We ran ωB97M-V/SMD//B3LYP-D4 on the aqueous cleavage of the Si-C bond of Si(OH)3-CH2NH2 (a cluster model of a low-k film, as made or after a plasma) by OH⁻ (3 further explicit waters, etchant at 1 mol/L, associative path) (remark: this method missed its lab check) and found that its gas-phase electronic contribution to ΔG‡ at 25 °C is 148.3 kJ mol⁻¹, its implicit solvation term in ΔG‡ (25 °C) is -40.6 kJ mol⁻¹, its zero-point energy contribution to the Gibbs free energy of activation at 25 °C is -4.5 kJ mol⁻¹, its thermal enthalpy contribution to ΔG‡ at 25 °C is 1.9 kJ mol⁻¹ and its ΔG‡ − ΔH‡ at 25 °C (entropic term, −TΔS‡) is -4.8 kJ mol⁻¹. When the aqueous cleavage of the Ge-Ge bond of GeH2(GeH3)-GeH3 (a cluster model of germanium) by HF2⁻ with NH4⁺ (3 further explicit waters, etchant at 1 mol/L, its parts already together, direct path with no adduct) is calculated with ωB97M-V/SMD//B3LYP-D4 (remark: this method missed its lab check; ωB97M-V's barriers for Ge and SiGe are far above those from measured etch rates), the gas-phase electronic contribution to ΔG‡ at 25 °C is 137.9 kJ mol⁻¹, the implicit solvation term in ΔG‡ (25 °C) is -41.9 kJ mol⁻¹, the zero-point energy contribution to the Gibbs free energy of activation at 25 °C is 4.5 kJ mol⁻¹, the thermal enthalpy contribution to ΔG‡ at 25 °C is 2.1 kJ mol⁻¹ and the ΔG‡ − ΔH‡ at 25 °C (entropic term, −TΔS‡) is 48.6 kJ mol⁻¹. When Sn–N bond cleavage in Sn(OH)3-NHSn(OH)3 (a cluster model of the oxidized tin nitride surface) by F⁻ in aqueous solution (3 further explicit waters, etchant at 1 mol/L, a path on which the metal first binds the new group) is calculated with ωB97M-V/SMD//B3LYP-D4 (remark: this method missed its lab check; the metal has fewer neighbors than in many solids, so may react far more easily than its film; the metal may hold too few waters; ωB97M-V's barriers on metals are below measured ones; forms with a further bridge, which can be much lower, were left out), the gas-phase electronic contribution to ΔG‡ at 25 °C is 61.8 kJ mol⁻¹, the implicit solvation term in ΔG‡ (25 °C) is 8.9 kJ mol⁻¹, the zero-point energy contribution to the Gibbs free energy of activation at 25 °C is 0.9 kJ mol⁻¹, the thermal enthalpy contribution to ΔG‡ at 25 °C is -1.1 kJ mol⁻¹ and the ΔG‡ − ΔH‡ at 25 °C (entropic term, −TΔS‡) is 1.3 kJ mol⁻¹. When the reaction of the OH⁻ anion with Ge(GeH3)(SiH3)(OH)–SiH3 (model compound for SiGe) that cleaves the Ge–Si linkage in water (3 further explicit waters, etchant at 1 mol/L, associative path) is calculated with ωB97M-V/SMD//B3LYP-D4 (remark: this method missed its lab check; ωB97M-V's barriers for Ge and SiGe are far above those from measured etch rates), the gas-phase electronic contribution to ΔG‡ at 25 °C is -35.2 kJ mol⁻¹, the implicit solvation term in ΔG‡ (25 °C) is 71.3 kJ mol⁻¹, the zero-point energy contribution to the Gibbs free energy of activation at 25 °C is -2.1 kJ mol⁻¹, the thermal enthalpy contribution to ΔG‡ at 25 °C is -1.4 kJ mol⁻¹ and the ΔG‡ − ΔH‡ at 25 °C (entropic term, −TΔS‡) is 55.6 kJ mol⁻¹. We ran ωB97M-V/SMD//B3LYP-D4 on the reaction of F⁻(aq) with the low-k SiOCH model cluster Si(CH3)(OH)2-OH that breaks the Si–O bond (3 further explicit waters, etchant at 1 mol/L, associative path) (remark: this method missed its lab check) and found that its gas-phase electronic contribution to ΔG‡ at 25 °C is -70.9 kJ mol⁻¹, its implicit solvation term in ΔG‡ (25 °C) is 80.6 kJ mol⁻¹, its zero-point energy contribution to the Gibbs free energy of activation at 25 °C is 13.2 kJ mol⁻¹, its thermal enthalpy contribution to ΔG‡ at 25 °C is -6.3 kJ mol⁻¹ and its ΔG‡ − ΔH‡ at 25 °C (entropic term, −TΔS‡) is 67.3 kJ mol⁻¹. When the aqueous cleavage of the In-O bond of In(OH)2(H2O)-OGa(OH)2(H2O) (a cluster model of an oxide of In, Ga, Zn or Sn, such as IGZO or ITO) by HF (3 further explicit waters, etchant at 1 mol/L, a path on which the metal first binds the new group) is calculated with ωB97M-V/SMD//B3LYP-D4 (remark: this method missed its lab check; the metal has fewer neighbors than in many solids, so may react far more easily than its film; the metal may hold too few waters; ωB97M-V's barriers on metals are below measured ones; forms with a further bridge, which can be much lower, were left out), the gas-phase electronic contribution to ΔG‡ at 25 °C is 65.9 kJ mol⁻¹, the implicit solvation term in ΔG‡ (25 °C) is -20.9 kJ mol⁻¹, the zero-point energy contribution to the Gibbs free energy of activation at 25 °C is -4.5 kJ mol⁻¹, the thermal enthalpy contribution to ΔG‡ at 25 °C is -2.3 kJ mol⁻¹ and the ΔG‡ − ΔH‡ at 25 °C (entropic term, −TΔS‡) is 3.9 kJ mol⁻¹. When the reaction of the OH⁻ anion with SiF3–SnH3 (model compound for SiGeSn) that cleaves the Si–Sn linkage in water (3 further explicit waters, etchant at 1 mol/L, associative path) is calculated with ωB97M-V/SMD//B3LYP-D4 (remark: this method missed its lab check; rough, as its top isn't a saddle), the gas-phase electronic contribution to ΔG‡ at 25 °C is -41.5 kJ mol⁻¹, the implicit solvation term in ΔG‡ (25 °C) is 21.0 kJ mol⁻¹, the zero-point energy contribution to the Gibbs free energy of activation at 25 °C is 6.3 kJ mol⁻¹, the thermal enthalpy contribution to ΔG‡ at 25 °C is 2.7 kJ mol⁻¹ and the ΔG‡ − ΔH‡ at 25 °C (entropic term, −TΔS‡) is 47.3 kJ mol⁻¹. We ran ωB97M-V/SMD//B3LYP-D4 on the reaction of Si(NH2)2F-NH2 (SiN cluster model) with liquid water to break the Si-N bond (3 further explicit waters, in pure water, associative path) (remark: this method missed its lab check; ωB97M-V's Si-N barriers are far below those from measured etch rates) and found that its gas-phase electronic contribution to ΔG‡ at 25 °C is 6.4 kJ mol⁻¹, its implicit solvation term in ΔG‡ (25 °C) is 4.1 kJ mol⁻¹, its zero-point energy contribution to the Gibbs free energy of activation at 25 °C is 5.3 kJ mol⁻¹, its thermal enthalpy contribution to ΔG‡ at 25 °C is -9.0 kJ mol⁻¹ and its ΔG‡ − ΔH‡ at 25 °C (entropic term, −TΔS‡) is 60.6 kJ mol⁻¹. We ran ωB97M-V/SMD//B3LYP-D4 on Si–Br bond rupture in liquid water by H2O attack on SiH(SiH3)2–Br (a model cluster for halogen-etched Si) (3 further explicit waters, in pure water, associative path) (remark: this method missed its lab check; rough, as its top isn't a saddle) and found that its gas-phase electronic contribution to ΔG‡ at 25 °C is -17.9 kJ mol⁻¹, its implicit solvation term in ΔG‡ (25 °C) is -1.0 kJ mol⁻¹, its zero-point energy contribution to the Gibbs free energy of activation at 25 °C is 1.9 kJ mol⁻¹, its thermal enthalpy contribution to ΔG‡ at 25 °C is 3.4 kJ mol⁻¹ and its ΔG‡ − ΔH‡ at 25 °C (entropic term, −TΔS‡) is 36.4 kJ mol⁻¹. We ran ωB97M-V/SMD//B3LYP-D4 on the reaction of the OH⁻ anion with Ge(OH)F2–OGe(OH)3 (model compound for GeO2) that cleaves the Ge–O linkage in water (3 further explicit waters, etchant at 1 mol/L, associative path) (remark: this method missed its lab check) and found that its gas-phase electronic contribution to ΔG‡ at 25 °C is 68.5 kJ mol⁻¹, its implicit solvation term in ΔG‡ (25 °C) is -5.1 kJ mol⁻¹, its zero-point energy contribution to the Gibbs free energy of activation at 25 °C is -9.8 kJ mol⁻¹, its thermal enthalpy contribution to ΔG‡ at 25 °C is -4.4 kJ mol⁻¹ and its ΔG‡ − ΔH‡ at 25 °C (entropic term, −TΔS‡) is 10.3 kJ mol⁻¹. We ran ωB97M-V/SMD//B3LYP-D4 on the oxidation of the Ge–Si bond in Ge(SiH3)(OH)2-SiH3 (a cluster model of SiGe) by aqueous H2O2 in the presence of NH3 (3 further explicit waters, etchant at 1 mol/L, its parts already together, multistep oxidation) (remark: this method missed its lab check; ωB97M-V's barriers for Ge and SiGe are far above those from measured etch rates) and found that its gas-phase electronic contribution to ΔG‡ at 25 °C is 32.2 kJ mol⁻¹, its implicit solvation term in ΔG‡ (25 °C) is -34.3 kJ mol⁻¹, its zero-point energy contribution to the Gibbs free energy of activation at 25 °C is 9.9 kJ mol⁻¹, its thermal enthalpy contribution to ΔG‡ at 25 °C is -1.2 kJ mol⁻¹ and its ΔG‡ − ΔH‡ at 25 °C (entropic term, −TΔS‡) is 58.6 kJ mol⁻¹. When hydrolytic cleavage of the silicon–oxygen bond of the SiO2 model compound SiF3-OSi(OH)3 by H3O⁺ in aqueous acid (3 further explicit waters, etchant at 1 mol/L, associative path) is calculated with ωB97M-V/SMD//B3LYP-D4 (remark: this method missed its lab check; probably too high, as the hydronium must stay beside the bond), the gas-phase electronic contribution to ΔG‡ at 25 °C is 37.8 kJ mol⁻¹, the implicit solvation term in ΔG‡ (25 °C) is -44.7 kJ mol⁻¹, the zero-point energy contribution to the Gibbs free energy of activation at 25 °C is 8.5 kJ mol⁻¹, the thermal enthalpy contribution to ΔG‡ at 25 °C is -9.3 kJ mol⁻¹ and the ΔG‡ − ΔH‡ at 25 °C (entropic term, −TΔS‡) is 75.4 kJ mol⁻¹. We ran ωB97M-V/SMD//B3LYP-D4 on aqueous Si–Si bond cleavage in SiH(SiH3)2-SiH3 (a cluster model of silicon) by H2O with the assistance of H3PO4 (3 further explicit waters, etchant at 1 mol/L, associative path) (remark: this method missed its lab check) and found that its gas-phase electronic contribution to ΔG‡ at 25 °C is 146.5 kJ mol⁻¹, its implicit solvation term in ΔG‡ (25 °C) is -39.3 kJ mol⁻¹, its zero-point energy contribution to the Gibbs free energy of activation at 25 °C is -3.0 kJ mol⁻¹, its thermal enthalpy contribution to ΔG‡ at 25 °C is -2.0 kJ mol⁻¹ and its ΔG‡ − ΔH‡ at 25 °C (entropic term, −TΔS‡) is 59.5 kJ mol⁻¹. When the solution-phase oxidation by HO2⁻ of the Ga–P linkage in Ga(OH)2(H2O)–PH2 (a cluster mimicking GaP, with water as solvent) (3 further explicit waters, etchant at 1 mol/L, multistep oxidation) is calculated with ωB97M-V/SMD//B3LYP-D4 (remark: this method missed its lab check; B3LYP-D4 and ωB97M-V disagree, so the saddle may be misplaced; probably too high, as this functional overestimates saddles with a long O-O bond; the metal has fewer neighbors than in many solids, so may react far more easily than its film; the metal may hold too few waters; ωB97M-V's barriers on metals are below measured ones), the gas-phase electronic contribution to ΔG‡ at 25 °C is 145.2 kJ mol⁻¹, the implicit solvation term in ΔG‡ (25 °C) is -23.6 kJ mol⁻¹, the zero-point energy contribution to the Gibbs free energy of activation at 25 °C is -11.5 kJ mol⁻¹, the thermal enthalpy contribution to ΔG‡ at 25 °C is 2.9 kJ mol⁻¹ and the ΔG‡ − ΔH‡ at 25 °C (entropic term, −TΔS‡) is -6.2 kJ mol⁻¹. We ran ωB97M-V/SMD//B3LYP-D4 on the aqueous oxidation of the Si-Ge bond of SiH(OH)2-GeH3 (a cluster model of SiGe) by H2O2 (3 further explicit waters, etchant at 1 mol/L, multistep oxidation) (remark: this method missed its lab check; ωB97M-V's barriers for Ge and SiGe are far above those from measured etch rates) and found that its gas-phase electronic contribution to ΔG‡ at 25 °C is -16.6 kJ mol⁻¹, its implicit solvation term in ΔG‡ (25 °C) is 51.9 kJ mol⁻¹, its zero-point energy contribution to the Gibbs free energy of activation at 25 °C is 4.0 kJ mol⁻¹, its thermal enthalpy contribution to ΔG‡ at 25 °C is -3.4 kJ mol⁻¹ and its ΔG‡ − ΔH‡ at 25 °C (entropic term, −TΔS‡) is 59.1 kJ mol⁻¹. When Si-N bond breaking by acid hydrolysis (H3O⁺ in water, Si3N4 cluster model Si(NH2)2F-NHSiH3) (2 further explicit waters, etchant at 1 mol/L, associative path) is calculated with ωB97M-V/SMD//B3LYP-D4 (remark: this method missed its lab check; probably overstates the barrier, as another protonated group would leave first; another path, with a much lower barrier, may be taken instead; ωB97M-V's Si-N barriers are far below those from measured etch rates), the gas-phase electronic contribution to ΔG‡ at 25 °C is 59.4 kJ mol⁻¹, the implicit solvation term in ΔG‡ (25 °C) is -11.7 kJ mol⁻¹, the zero-point energy contribution to the Gibbs free energy of activation at 25 °C is -10.0 kJ mol⁻¹, the thermal enthalpy contribution to ΔG‡ at 25 °C is -6.2 kJ mol⁻¹ and the ΔG‡ − ΔH‡ at 25 °C (entropic term, −TΔS‡) is 13.6 kJ mol⁻¹. When the aqueous oxidation of the Si-H bond of Si(SiH3)3-H (a cluster model of silicon) by H2O2 with H3O⁺ (3 further explicit waters, etchant at 1 mol/L, its parts already together, one-step oxidation) is calculated with ωB97M-V/SMD//B3LYP-D4 (remark: this method missed its lab check; probably too high, as this functional overestimates saddles with a long O-O bond), the gas-phase electronic contribution to ΔG‡ at 25 °C is 27.6 kJ mol⁻¹, the implicit solvation term in ΔG‡ (25 °C) is 71.0 kJ mol⁻¹, the zero-point energy contribution to the Gibbs free energy of activation at 25 °C is -6.3 kJ mol⁻¹, the thermal enthalpy contribution to ΔG‡ at 25 °C is 2.6 kJ mol⁻¹ and the ΔG‡ − ΔH‡ at 25 °C (entropic term, −TΔS‡) is 46.5 kJ mol⁻¹. We ran ωB97M-V/SMD//B3LYP-D4 on the bond-cleaving attack of HF, accompanied by H3PO4, on the Si–N bond of the Si3N4 cluster model SiF3-NHSiH3 in water (3 further explicit waters, etchant at 1 mol/L, its parts already together, associative path) (remark: this method missed its lab check; rough, as its top isn't a saddle; ωB97M-V's Si-N barriers are far below those from measured etch rates) and found that its gas-phase electronic contribution to ΔG‡ at 25 °C is 78.1 kJ mol⁻¹, its implicit solvation term in ΔG‡ (25 °C) is -1.3 kJ mol⁻¹, its zero-point energy contribution to the Gibbs free energy of activation at 25 °C is -13.4 kJ mol⁻¹, its thermal enthalpy contribution to ΔG‡ at 25 °C is 4.6 kJ mol⁻¹ and its ΔG‡ − ΔH‡ at 25 °C (entropic term, −TΔS‡) is -13.4 kJ mol⁻¹. We ran ωB97M-V/SMD//B3LYP-D4 on the aqueous cleavage of the Si-O bond of Si(CH3)3-OSiH3 (a cluster model of a low-k organosilicate) by water (helped by F⁻) (3 further explicit waters, etchant at 1 mol/L, direct path with no adduct) (remark: this method missed its lab check) and found that its gas-phase electronic contribution to ΔG‡ at 25 °C is 6.9 kJ mol⁻¹, its implicit solvation term in ΔG‡ (25 °C) is 46.5 kJ mol⁻¹, its zero-point energy contribution to the Gibbs free energy of activation at 25 °C is 4.4 kJ mol⁻¹, its thermal enthalpy contribution to ΔG‡ at 25 °C is -2.1 kJ mol⁻¹ and its ΔG‡ − ΔH‡ at 25 °C (entropic term, −TΔS‡) is 58.4 kJ mol⁻¹. We ran ωB97M-V/SMD//B3LYP-D4 on the aqueous cleavage of the Si-C bond of Si(OH)3-CH2SiH3 (a cluster model of SiC or SiCO) by OH⁻ (2 further explicit waters, etchant at 1 mol/L, associative path) (remark: this method missed its lab check) and found that its gas-phase electronic contribution to ΔG‡ at 25 °C is 65.9 kJ mol⁻¹, its implicit solvation term in ΔG‡ (25 °C) is 32.9 kJ mol⁻¹, its zero-point energy contribution to the Gibbs free energy of activation at 25 °C is -4.1 kJ mol⁻¹, its thermal enthalpy contribution to ΔG‡ at 25 °C is -1.3 kJ mol⁻¹ and its ΔG‡ − ΔH‡ at 25 °C (entropic term, −TΔS‡) is 2.3 kJ mol⁻¹. We ran ωB97M-V/SMD//B3LYP-D4 on Si–O bond cleavage in SiF3-OAs(OH)2 (a cluster model of As-doped oxide) by HF2⁻ in aqueous solution (3 further explicit waters, etchant at 1 mol/L, associative path) (remark: this method missed its lab check) and found that its gas-phase electronic contribution to ΔG‡ at 25 °C is -120.9 kJ mol⁻¹, its implicit solvation term in ΔG‡ (25 °C) is 76.9 kJ mol⁻¹, its zero-point energy contribution to the Gibbs free energy of activation at 25 °C is 10.5 kJ mol⁻¹, its thermal enthalpy contribution to ΔG‡ at 25 °C is -6.1 kJ mol⁻¹ and its ΔG‡ − ΔH‡ at 25 °C (entropic term, −TΔS‡) is 69.4 kJ mol⁻¹. When the aqueous cleavage of the Si-Si bond of SiH2(OH)-SiH2BH3⁻ (a cluster model of boron-doped silicon) by HF (3 further explicit waters, etchant at 1 mol/L, associative path) is calculated with ωB97M-V/SMD//B3LYP-D4 (remark: this method missed its lab check), the gas-phase electronic contribution to ΔG‡ at 25 °C is 80.7 kJ mol⁻¹, the implicit solvation term in ΔG‡ (25 °C) is 1.9 kJ mol⁻¹, the zero-point energy contribution to the Gibbs free energy of activation at 25 °C is 3.0 kJ mol⁻¹, the thermal enthalpy contribution to ΔG‡ at 25 °C is -2.6 kJ mol⁻¹ and the ΔG‡ − ΔH‡ at 25 °C (entropic term, −TΔS‡) is 53.8 kJ mol⁻¹. We ran ωB97M-V/SMD//B3LYP-D4 on the aqueous cleavage of the Si-H bond of Si(OH)-H on an edge of a ten-atom cage cut from silicon and capped with H, as on a (100) face (a cluster model of silicon) by HF2⁻ (3 further explicit waters, etchant at 1 mol/L, associative path) (remark: this method missed its lab check) and found that its gas-phase electronic contribution to ΔG‡ at 25 °C is -20.9 kJ mol⁻¹, its implicit solvation term in ΔG‡ (25 °C) is 50.5 kJ mol⁻¹, its zero-point energy contribution to the Gibbs free energy of activation at 25 °C is -5.7 kJ mol⁻¹, its thermal enthalpy contribution to ΔG‡ at 25 °C is 2.6 kJ mol⁻¹ and its ΔG‡ − ΔH‡ at 25 °C (entropic term, −TΔS‡) is 49.2 kJ mol⁻¹. We ran ωB97M-V/SMD//B3LYP-D4 on the aqueous cleavage of the Si-O bond of Si(CH3)3-OSi(OH)3 (a cluster model of a silylated oxide or low-k film) by H3PO4 with H3O⁺ (3 further explicit waters, etchant at 1 mol/L, its parts already together, direct path with no adduct) (remark: this method missed its lab check) and found that its gas-phase electronic contribution to ΔG‡ at 25 °C is -25.1 kJ mol⁻¹, its implicit solvation term in ΔG‡ (25 °C) is 51.9 kJ mol⁻¹, its zero-point energy contribution to the Gibbs free energy of activation at 25 °C is 7.7 kJ mol⁻¹, its thermal enthalpy contribution to ΔG‡ at 25 °C is -0.3 kJ mol⁻¹ and its ΔG‡ − ΔH‡ at 25 °C (entropic term, −TΔS‡) is 58.2 kJ mol⁻¹.